First-principles data

Task: estimate the r2SCAN result for AlIn2GaAs3P (space group Cm, monoclinic).
Answer: mean distance from As to its 4 nearest neighbours 2.543 Å and mean distance from P to its 4 nearest neighbours 2.485 Å

Q: What does PBE+D3(BJ) give for CdZnAsPS6 (space group P1, triclinic)?
A: The mean distance from As to its 4 nearest neighbours is 2.219 Å.

Q: What does PBEsol give for In6Al2P6SbAs (space group Cm, monoclinic)?
A: The mean distance from As to its 4 nearest neighbours is 2.587 Å and the mean distance from Sb to its 4 nearest neighbours is 2.706 Å.

Task: estimate the r2SCAN result for GaB5Sb2As4 (space group Cm, monoclinic).
Answer: mean distance from As to its 4 nearest neighbours 2.159 Å and mean distance from Sb to its 4 nearest neighbours 2.318 Å

Q: What does PBEsol give for In8Al4P10SbAs (space group Cm, monoclinic)?
A: The mean distance from As to its 4 nearest neighbours is 2.579 Å and the mean distance from Sb to its 4 nearest neighbours is 2.696 Å.

Q: What does PBEsol give for In2GaAlSbAs3 (space group Pmm2, orthorhombic)?
A: The mean distance from As to its 4 nearest neighbours is 2.563 Å.

Task: estimate the PBEsol result for Al6P4SbAs (space group Cm).
Answer: mean distance from As to its 4 nearest neighbours 2.465 Å and mean distance from Sb to its 4 nearest neighbours 2.610 Å

Task: estimate the r2SCAN result for In4Ga4AsP7 (space group Pm).
Answer: mean distance from As to its 4 nearest neighbours 2.500 Å and mean distance from P to its 4 nearest neighbours 2.469 Å

Q: What does PBE give for In2Ga4PAs5 (space group Pm, monoclinic)?
A: The mean distance from As to its 4 nearest neighbours is 2.549 Å.

Q: What does PBEsol give for Na3MnCAsO7 (space group P21/m, monoclinic)?
A: The mean distance from As to its 4 nearest neighbours is 1.720 Å.